detailed balance with unit sticking on optB88-vdW//rev-vdW-DF2 run on ZrBr3 adsorbed on Al-terminated D023-ZrAl3(110) (remark: the same calculation in rev-vdW-DF2 missed its lab check on binding energies) finished: log10 k_des(200 °C) in s⁻¹ = -13.7, log10 k_des(300 °C) in s⁻¹ = -8.3, log10 k_des(400 °C) in s⁻¹ = -4.5
RPBE run on NiAl(110)-supported Nb_3 cluster (bare support), unreacted with the surface (remark: the same calculation in r2SCAN+rVV10 missed its lab check) finished: heaped or upright minus flat-lying energy difference = 1.78 eV
RPBE run on Co (P63/mmc), under a constant hydrostatic pressure of 8 GPa, in shear on (0001) along [1-100], other stresses relaxed, stress and strain counted from the hydrostatic state (remark: not checked against measurements) finished: τ_ideal (true shear stress, first peak) = 6.52 GPa, shear strain (engineering) at peak stress = 8.6 %
r2SCAN ΔSCF on r2SCAN+rVV10 geometries run on fluorinated monoclinic HfO2(-111), with 18.3 F per nm², Hf atom (bonded to 3 N and 5 C, and to F of the surface) of intact adsorbed HfCp(NMe2)3, coverage 0.76 per nm² (remark: not checked against measurements; the surface is metastable, as it has a lower form; a bond of the surface opens; less sure for a transition metal in a compound) finished: core-level shift (CLS) of Hf 4f7/2 referenced to Hf with 3 N and 5 C bonded neighbors in the isolated HfCp(NMe2)3 molecule = 2.10 eV, initial-state part of the Hf 4f7/2 shift (relative to Hf bonded to 3 N and 5 C in gaseous HfCp(NMe2)3) = 2.87 eV, final-state (screening) part of the Hf 4f7/2 shift (relative to Hf bonded to 3 N and 5 C in gaseous HfCp(NMe2)3) = -0.77 eV
PBEsol ΔSCF on r2SCAN+rVV10 geometries run on bare Ta(110) slab, C atom (in C5H12AlO; bonded to H, O and 2 C) of reacted AlMe2(OiPr) (split into C5H12AlO (on Ta) and H (on Ta)), coverage 0.81 per nm² (remark: its lab check passed, but had no case like this; other products may be lower) finished: C 1s binding energy (referenced to the Fermi level, calibrated to one measured line) = 286.69 eV
PBEsol ΔSCF on r2SCAN+rVV10 geometries run on bare MgO(100), O atom (bonded to C; accepting an H bond from O) of intact adsorbed hexafluoroacetylacetone (enol), coverage 0.71 per nm² (remark: not checked against measurements; at best metastable, as a reacted form is lower; a bond of the surface opens) finished: O 1s binding energy shift with respect to O bonded to C in Hhfac vapor = -3.18 eV
CCSD(T)//ωB97X-D3(BJ) run on gas-phase dissociative electron attachment e⁻ + Mg(NH2)(NHtBu) → Mg(NHtBu)⁻ + NH2 (remark: not checked against measurements) finished: thermochemical threshold at 0 K = 2.49 eV
RPBE run on Y diffusion in bulk fcc Rh (remark: the same calculation in r2SCAN missed its lab check) finished: overall diffusion activation energy (migration plus any defect formation) = 2.90 eV
HSE06 on r2SCAN geometries run on amorphous In-Ga oxide (In:Ga = 3:1), In atom (bonded to 6 O; 3.93 Å from the defect) at an O vacancy (charge +2; the missing O was bonded to 3 In and 1 Ga; nearest metals In at 2.0 Å, In at 2.0 Å, Ga at 2.2 Å, In at 2.6 Å and Ga at 3.7 Å) (remark: such values missed their lab check, which had only other elements; a learned potential made the glass) finished: quadrupole coupling constant C_Q of ¹¹⁵In = 144 MHz
r²SCAN run on GaSb:Sn (F-43m, N_Sn = 5.5×10²⁰ cm⁻³, 3.12% of Sb sites), periodic array of neutral dopants, at the undoped r2SCAN+rVV10 lattice, no spin-orbit coupling (remark: not checked against measurements) finished: free-hole density normalized to the dopant density (p/N_dop) = 1
harmonic transition-state theory on r2SCAN+rVV10//rev-vdW-DF2 run on (CH3)2NNH2* dissociating to N(CH3)2* + NH2* on Mo(110) carrying 1.7 preadsorbed ethylbenzene per square nanometre, 1.75 nm² cell, PhEt: ethylbenzene (remark: the same calculation in rev-vdW-DF2 missed its lab check on clean surfaces' barriers; the search may have missed a lower arrangement of the layer; any barrier to entering the layer is left out; may be too fast, as any rise to the separated fragments isn't counted) finished: log10 of the reactive sticking probability at 300 °C, assuming no blocking by the layer = 0.0
r²SCAN run on Si (Fd-3m), Ni on Si's site at the Frank partial of vacancy type, Burgers vector 1/3⟨111⟩, line along ⟨110⟩, fault plane (111), core structure: 5/7 ring, with every atom fourfold, one defect per 15.4 Å of line (remark: this method missed its lab check) finished: defect–dislocation interaction energy, attraction counted as positive, Fermi energy 0.15 eV above the valence band edge = 1.92 eV, defect–dislocation interaction energy, attraction counted as positive, Fermi energy 0.54 eV above the valence band edge = 1.85 eV
LAK ΔSCF on r2SCAN geometries run on amorphous In-Zn-O with In:Zn = 5:1, O atom (neighbours In at 2.03 Å (which has 6 O), In at 2.03 Å (6 O), In at 2.10 Å (6 O); 3.63 Å from the defect) at an O vacancy holding one H (charge -1; as H on metal; the missing O was bonded to 3 In; nearest metals In at 1.8 Å, In at 2.1 Å, In at 2.4 Å, In at 3.4 Å and In at 3.6 Å) (remark: not checked against measurements; a learned potential made the glass; it may ionize in a larger cell; metals trap two of the electrons, and in HSE06 such forms are almost never as stable as charge +1; without the cell's charged background, about 0.2 eV higher per unit of positive charge) finished: O 1s chemical shift in binding energy, referenced to the average of all O sites in the defect-free film = -0.45 eV
RPBE run on Ti4 cluster on Ag(111), unreacted with the surface (remark: the same calculation in r2SCAN+rVV10 missed its lab check) finished: heaped or upright minus flat-lying energy difference = 0.02 eV
r²SCAN run on In1 P1 (F-43m), ordered Sn-for-In substitution (1 per 8 In sites), neutral In7SnP8 cell of symmetry F-43m, in tension along [111], other stresses relaxed finished: transverse strain perpendicular to the loading direction and to [1-10] at 1% tensile strain = -0.3 %, transverse strain perpendicular to the loading direction and to [1-10] at 2.5% tensile strain = -0.8 %, transverse strain perpendicular to the loading direction and to [1-10] at 5% tensile strain = -1.4 %, transverse strain perpendicular to the loading direction and to [1-10] at 7.5% tensile strain = -1.9 %, transverse strain perpendicular to the loading direction and to [1-10] at 10% tensile strain = -2.3 %, transverse strain perpendicular to the loading direction and to [1-10] at 12.5% tensile strain = -2.6 %
PBEsol run on NiSi (MnP prototype), (111) twin boundary, F interstitial, one solute atom per 1.14 nm² (remark: not checked against measurements; the cut leaves faces that lie above the crystal's plain ones) finished: Rice-Wang change in work of separation per solute atom, solute left in its as-cleaved position (negative if embrittling) = -2.14 eV
LAK on r2SCAN geometries run on amorphous Ga-Zn-O with Ga:Zn = 5:1, O atom (bonded to 3 Ga; 3.66 Å from the defect) at interstitial H (charge -1; as a hydroxyl; nearest metals Ga at 2.3 Å, Ga at 2.6 Å, Ga at 2.7 Å, Zn at 3.0 Å and Ga at 3.2 Å) (remark: such values missed their lab check; a learned potential made the glass; metals trap two of the electrons; includes a lasting rearrangement of the glass) finished: C_Q (e²qQ/h) of ¹⁷O = 5.02 MHz
r²SCAN run on a-InGaZnO4 cooled at a rate of 270 × 10¹² K/s, O atom (bonded to 3 In and 1 Ga; 2.93 Å from the defect) at an O vacancy with one H 4.0 Å away (charge -1; as H on metal; the missing O was bonded to 2 In and 1 Ga; the metals nearest to the vacant site are Zn at 1.7 Å, In at 2.0 Å, In at 2.5 Å, Zn at 3.0 Å and Ga at 3.5 Å) (remark: not checked against measurements; a learned potential made the glass; it may ionize in a larger cell; metals trap two of the electrons, and in HSE06 such forms are almost never as stable as charge +1; without the cell's charged background, about 0.2 eV higher per unit of positive charge; with the core hole its sign may differ) finished: initial-state O 1s core-level shift (CLS) from the mean O binding energy in the defect-free film = 0.22 eV, initial-state O 1s core-level binding energy shift relative to the same atom in the defect-free structure = -0.16 eV
RPBE//rev-vdW-DF2 run on reaction Mo(C6H6)* → Mo(cyclo[CCHCHCHCHCH])* + H* on Mo/Si-terminated tetragonal MoSi2(110) (remark: this method puts whole depositions too far uphill) finished: reaction energy relative to isolated adsorbed species, without coadsorbate interactions = 0.75 eV
PBEsol on HSE06 geometries run on beta-Si3N4, phosphorus-magnesium pair (P_Si–Mg_Si), charge 0, spin 1/2, about C1 symmetry, nucleus: N with 3 Si at 1.73 to 1.75 Å, 2.75 Å from the atom with the most spin finished: a_iso(¹⁴N) = 1.94 MHz, nitrogen-14 anisotropic hyperfine parameter (A∥ − a)/2 = 2.00 MHz, ¹⁴N nuclear quadrupole coupling constant = -2.06 MHz, site spin magnetisation (Voronoi-cell integration) = 0.035 electrons
r2SCAN+rVV10//rev-vdW-DF2 run on SiH3CH3 adsorbed on Si-terminated CoSi2(111) precovered with 1.3 iPr-amd per nm², 1.49 nm² cell, iPr-amd: N,N'-diisopropylacetamidinate (remark: the same calculation in rev-vdW-DF2 missed its lab check on clean surfaces; the clean surface's cell may differ in width) finished: adsorption energy penalty vs. the clean surface (positive = weaker binding) = 0.02 eV
rev-vdW-DF2 run on reaction Ir(MeCp)(cod)* → Ir(cod)* + (MeCp)* on Ir(111) precovered with 7.4 O per nm², 1.61 nm² cell, cod: 1,5-cyclooctadiene (remark: this method missed its lab check on clean surfaces' barriers; any barrier to entering the layer is left out; DFT didn't follow the whole path) finished: E_a,app (from the gas-phase reactant) = 0.16 eV
transition-state theory on rev-vdW-DF2//r2SCAN+rVV10 run on α-cristobalite SiO2(101) surface with 4.9 single silanol groups/nm², reaction La-O-H* + GaMe3 → La-O-GaMe2* + CH4 (next cycle's ligand exchange; following O-H* + LaCp3 → O-La(C5H5)2* + CpH and then O-La(C5H5)2* + H2O → O-La(C5H5)(OH)* + CpH and then O-La(C5H5)(OH)* + H2O → O-La(OH)2* + CpH; the grafted La is bonded to two O and two OH of the surface), 1.63 nm² cell (remark: r2SCAN+rVV10 missed its lab check on barriers; the starting surface has a lower form) finished: log10 of the rate constant (s⁻¹) for reaction from the adsorbed state at 400 °C = 4.1
r²SCAN run on Al1 Ir1 (Pm-3m), vacancy-mediated potassium diffusion, on Ir's site, paired with a vacancy of Ir (remark: this method missed its lab check; the ideal crystal is unstable in this method; an upper bound) finished: diffusion activation energy at constant vacancy concentration = 4.66 eV
HSE06 run on Cd1 Mg3 Te4 (P-43m), substitutional potassium on the cadmium site, an ordered alloy (remark: spin-orbit coupling matters here, and is left out; not converged with the cell's size; a lower state may be missing; the host's gap may be too narrow; not checked against measurements) finished: acceptor ionization energy (-/0) = 0.54 eV, (-/0) acceptor level below the conduction band = 2.21 eV
ωB97X-D3(BJ) run on gas-phase oxidative-addition TS for RhCl(CO)2 + GeH4 → RhH(GeH3)Cl(CO)2, singlet path, step 2 of 2 finished: r(Ge–H) of the scissile bond = 1.99 Å, MBO of the Ge–H bond that breaks in the reaction = 0.24, Rh–Ge separation for the bond created by the reaction = 2.42 Å, MBO(Rh–Ge) for the bond formed during the reaction = 0.71, Rh–H separation for the bond created by the reaction = 1.60 Å, MBO(Rh–H) for the bond formed during the reaction = 0.69
PBEsol ΔSCF on r2SCAN+rVV10 geometries run on hydroxyl-covered hexagonal La2O3(0001) bearing 10.0 OH groups per square nanometer, Al atom (in C3H8AlO2; bonded to 2 O, and to 2 O of the surface) of the adsorbed product of the step O-AlMe(OiPr)* + H2O → O-Al(OH)(OiPr)* + CH4 (earlier: AlMe2(OiPr) monomer binds at O-H and loses Me as CH4), coverage 0.83 per nm² (remark: not checked against measurements; one of several forms of this termination; the surface is metastable, as it has a lower form; the product may have lower forms; a little less sure, as it converged slowly) finished: ΔE_b(Al 2p3/2) relative to the Al site with bonds to O and 2 C in an isolated Me2Al(OiPr) molecule = -2.31 eV
TASK on r2SCAN geometries run on InSb:Ge (F-43m, N_Ge = 4.5×10²⁰ cm⁻³, 3.12% of In sites), periodic array of neutral dopants, at the undoped r2SCAN+rVV10 lattice, no spin-orbit coupling (remark: not checked against measurements; the sampled k-points may miss some valleys) finished: E_F − E_CBM of the pure host at equal electron concentration with a homogeneous compensating background charge = 0.991 eV
ωB97X-D3(BJ) run on transition state of the gas-phase oxidative addition Ru(cymene) + HF → RuH(cymene)F, singlet path, step 2 of 2; cymene: p-cymene finished: absolute frequency of the imaginary mode = 1417 1/cm, Hirshfeld charge of the first reactant fragment = 0.10 e
HSE06 on r2SCAN geometries run on amorphous Ga-Zn oxide (Ga:Zn = 1:1), Ga atom (bonded to 4 O; 3.61 Å from the defect) at an O vacancy holding one H (charge +1; as H on metal; the missing O was bonded to 2 Ga and 1 Zn; nearest metals Zn at 1.9 Å, Ga at 2.0 Å, Ga at 3.1 Å, Zn at 3.3 Å and Zn at 3.5 Å) (remark: such values missed their lab check; a learned potential made the glass; the sign means little, as η is near 1) finished: ⁷¹Ga QCC (C_Q) = 12.8 MHz
r²SCAN run on C1 W1 (P-6m2), WC-type structure, in biaxial tension in (0001), equal strains in the plane, free along its normal finished: true stress averaged over the two in-plane directions at ε_biax = 12% = 64.4 GPa, true stress averaged over the two in-plane directions at ε_biax = 14% = 68.5 GPa
rev-vdW-DF2 run on gaseous Cu4(C6H6F9O3P)4(O2CCF3)4 (C6H6F9O3P has SMILES FC(F)(F)COP(OCC(F)(F)F)OCC(F)(F)F), from the crystal with space group C2/c, 2 formula units per primitive cell, an ordered model of a disordered crystal finished: dipole moment = 2.00 D, mean Cu–O bond distance = 2.098 Å, mean Cu–P bond distance = 2.117 Å